DFT results

formula & symmetry & functional & density of states at the Fermi energy [per eV per atom] \\
\hline
B1 Pd3 Zn1 & Cmmm, #65 & r2SCAN & 0.29 \\
tetragonal Sr$_2$Pt$_4$CuP$_3$ & P$\bar{4}$m2 & r2SCAN & 0.40 \\
tetragonal La$_2$Zn$_4$Al$_3$Sn & P$\bar{4}$m2 & r2SCAN & 0.29 \\
cubic ZrRhPtIn & F$\bar{4}$3m & r2SCAN & 0.56 \\